First-principles data

formula; space group; theory; formation energy [eV per atom]
K1 Pr1 Sn1 Te3; P3m1; r2SCAN+rVV10; -1.18
RbCeCuSe3; Cmcm; r2SCAN+rVV10; -1.47
Cu3 S4 Zn1; P-43m; r2SCAN; -0.42
O8 Ta2 Te1; P2_1/c; HSE06; -2.15
Gd2 N2 O5 Ta2; I4_122; r2SCAN; -2.91
Al1 As1 Te1 Zn1; Pmn2_1; r2SCAN; -0.56
Al1 As1 Ca2 Si1; P6_3/mmc; HSE06; -0.73
Sc1 Se1; P6_3/mmc; r2SCAN; -1.84